Computed values

Formula  Space group  System  experiment  Method  Remark  Result
FeNaCs2Br6  I4/mmm  Rb on the Cs site (RbCs), 1 in 6  -  r2SCAN50  not the ground state  calculated largest energy gap near the Fermi level 5.316 eV; calculated ε(lowest unoccupied) − ε(highest occupied) 5.316 eV; M_tot per cell 15 μ_B; largest single-site spin moment (m_max) 4.270 μ_B
Mg2NaRbP2  P4mm  Cs on the Rb site (CsRb), 1 in 8  -  SOGGA  -  calculated largest energy gap near the Fermi level 1.102 eV; calculated ε(lowest unoccupied) − ε(highest occupied) 1.102 eV
Al8PAs5Sb2  Cm  neutral As on the Al site (AsAl) (site 8 of 8), 48-atom cell  -  PBE0  -  calculated largest energy gap near the Fermi level 1.324 eV; calculated ε(lowest unoccupied) − ε(highest occupied) 1.324 eV
V2CoK2O7  P-421m  N on the O site (N_O) (next to 2 V), 1 in 14  -  HSE06  -  calculated largest energy gap near the Fermi level 2.216 eV; calculated ε(lowest unoccupied) − ε(highest occupied) 0.032 eV; M_tot per cell 7 μ_B; largest single-site spin moment (m_max) 2.813 μ_B
SnHfS4  C2/m  neutral native S interstitial (S_i), 36-atom cell  -  HSE06+D3(BJ)  -  calculated largest energy gap near the Fermi level 1.435 eV; calculated ε(lowest unoccupied) − ε(highest occupied) 1.435 eV
Al2ZnGeN4  I-42m  Bi on the Ge site (BiGe), 1 in 5  -  LDA  -  calculated largest energy gap near the Fermi level 1.445 eV; calculated ε(lowest unoccupied) − ε(highest occupied) 0.000 eV
chalcopyrite magnesium germanium diphosphide  -  Sn on the P site (SnP), 1 in 16  undoped MgGeP2 (sphalerite, F-43m): band gap = 2.0 eV  r2SCAN  -  calculated largest energy gap near the Fermi level 0.572 eV; calculated ε(lowest unoccupied) − ε(highest occupied) 0.572 eV
AlGa4BP6  P3m1  neutral Al on the B site (AlB), 48-atom cell  -  TASK  -  calculated largest energy gap near the Fermi level 1.151 eV; calculated ε(lowest unoccupied) − ε(highest occupied) 1.151 eV